First-principles data

| Compound | Space group | System | observed | Theory | Remark | ΔH$_{f}$ [eV per atom] |
|---|---|---|---|---|---|---|
| CuNi3Ag2Sn2 | Pmm2 | - | - | SevenNet-l3i5 (machine-learned potential) | - | -0.07 |
| Zn4S3Se | P3m1 | - | - | PET-OMAD-S (machine-learned potential) | - | -0.78 |
| In$_{6}$PN$_{5}$ | #157 | - | - | DFT (r2SCAN) | - | -0.08 |
| ordered In$_{0.5}$Ga$_{0.5}$P | #156 | P3m1-ordered, unlike-pair fraction 38% | - | DFT (LDA) | - | -0.27 |
| TaMo3N4 | R-3m | - | - | WC | doubtful: it includes the strain energy of another functional's geometry | -0.43 |
| MnCuOS | #6 | - | - | DFT-PBEsol | - | -0.75 |
| ordered In$_{2}$S$_{1.5}$Te$_{1.5}$ | #12 | - | - | DFT (LDA) | doubtful: it includes the strain energy of another functional's geometry | -0.40 |
| CuLiBr$_{2}$ | #31 | - | - | PET-OMAD-S (machine-learned potential) | - | -0.97 |
| GaMgNaO3 | C2/c | - | - | r²SCAN+D3(BJ)-ATM | - | -2.12 |
| Bi$_{4}$Ge | #139 | - | - | DFT-PBE | - | 0.19 |
| ordered W$_{0.5}$Mo$_{0.5}$ | #166 | - | - | PBE+rVV10L | doubtful: it includes the strain energy of another functional's geometry | 0.40 |
| Zn$_{5}$Cd$_{2}$MnO$_{8}$ | #156 | - | - | DFT-PBEsol | - | -1.29 |
| NbAu$_{3}$Se$_{3}$S | #160 | - | - | DFT-PBE | - | -0.37 |
| Zr2WMoS8 | P3m1 | - | - | DFT (LDA) | doubtful: it includes the strain energy of another functional's geometry | -1.30 |
| MnCrO$_{4}$ | #65 | - | - | DFT-PBEsol | - | -1.88 |
| rutile niobium dioxide | #136 | - | formation enthalpy -797 kJ/mol (rutile type) | WC | doubtful: it includes the strain energy of another functional's geometry | -2.74 |
| SnNaHBr$_{2}$ | #123 | - | - | PET-MAD-S 1.6 (machine-learned potential) | - | -0.72 |
| ordered Hf$_{0.5}$Zr$_{0.5}$O$_{2}$ | #88 | - | - | DFT-PBE | doubtful: it includes the strain energy of another functional's geometry | -3.41 |
| K5LiS3 | P-62m | - | - | DFT (r2SCAN) | - | -1.17 |
| Ni$_{3}$Ir | #166 | - | - | SevenNet-0 (machine-learned potential) | - | 0.08 |
| Sn$_{2}$Co$_{5}$Ag | #6 | - | - | DFT (LDA) | - | 0.13 |
| SnInAg | #44 | - | - | SCAN | doubtful: it includes the strain energy of another functional's geometry | 0.11 |
| Ga$_{2}$PtZr$_{6}$ | #189 | - | - | DFT-PBEsol | - | -0.58 |
| AlGa$_{2}$N$_{2}$Sb | #8 | - | - | PET-MAD-S 1.6 (machine-learned potential) | - | -0.42 |
| HfMg$_{4}$Ca | #187 | - | - | MACE-MPA-0 (machine-learned potential) | - | 0.10 |
| Pb5Ge2Si5 | Pmm2 | - | - | DFT-PBE | - | 0.34 |
| YLa$_{5}$O$_{9}$ | #156 | - | - | DFT-PBE | - | -3.45 |
| Ga$_{3}$ZrIr$_{4}$ | #229 | - | - | DFT-PBEsol | - | -0.50 |
| ordered Hf$_{0.25}$Ti$_{0.75}$Si | #11 | P21/m-ordered, unlike-pair fraction 30% | - | PET-MAD-S 1.6 (machine-learned potential) | - | -0.81 |
| Al$_{4}$CuIr | #123 | - | - | vdW-DF-cx | doubtful: it includes the strain energy of another functional's geometry | -0.27 |
| InAuO$_{2}$ | #99 | - | - | rev-vdW-DF2 | - | -0.41 |
| Zn$_{3}$Sb$_{2}$P$_{4}$ | #215 | - | - | DFT-PBE | doubtful: it includes the strain energy of another functional's geometry | 0.26 |